When zirconium-site lanthanum in monoclinic O₂Zr (#14) (charge +2, spin 3/2, about C1 symmetry, nucleus: Zr with 7 O at 2.03 to 2.33 Å, 9.43 Å from the atom with the most spin) is calculated with DD-PBE0 on HSE06 geometries (remark: a lower, rearranged state exists), the quadrupole interaction constant eQV_zz/h for zirconium-91 is 25.6 MHz and the spin-up minus spin-down electron count in the atom's Voronoi cell is 0.006 electrons.